Simulation summary

We ran vdW-DF3-opt2 on Re2PdO8 in C222_1 and found that its density ρ is 5.97 g/cm^3. When RuBa2H6 in Fm-3m is calculated with r2SCAN, the shear modulus of elasticity is 23 GPa and the Young's modulus is 58 GPa. We ran phonons alone in r2SCAN, at 300 K on L12 PdCu3 in Pm-3m (spin-orbit: if heavy) and found that its phonon-limited electrical resistivity at 300 K is 2.75 μΩ-cm and its electron mean free path λ at 300 K (r2SCAN, with any SOC correction) is 32.5 nm. We ran HSE06 on AlGa2ZnLaP4O in P3m1 and found that its formation energy per atom is -1.15 eV atom⁻¹.